Calculations on ReMoO6 (P4/nmm) (-3% (001) biaxial strain) with DFT (r2SCAN) (remark: doubtful) yield a N(E) within ~0.4 eV of E_F of 0.194 states/eV per atom and a strain energy of 37.16 meV per atom.
With DFT (PBEsol), we obtain for Fe4WTeO12 (Cmmm) (at the lattice parameters of Fe4TeSeO12) a N(E) within ~0.4 eV of E_F of 0.471 states/eV per atom, a spin polarization P close to the Fermi level of -56.30 % and a maximum local spin moment of 0.925 μ_B.
With DFT (PBEsol), we obtain for In8Sb7As (R3) a N(E) within ~0.4 eV of E_F of 0.179 states/eV per atom.
Calculations on TaNbMo2Al12 (Pmmm) (uniaxial [100] strain of -3.6%, laterally clamped) with DFT (PBEsol) yield a N(E) within ~0.4 eV of E_F of 0.363 states/eV per atom, a strain energy of 14.61 meV per atom and a uniaxial stress (+ tensile, − compressive) of -8.803 GPa.